Formula, Space group, Theory, Shortest Ba nearest-neighbour distance [Å], Longest Ba bond length in the first coordination shell [Å]
monoclinic Ba₃Sr₃As₂PBr₃, "Cm, no. 8", DFT (r2SCAN), 3.158, 3.553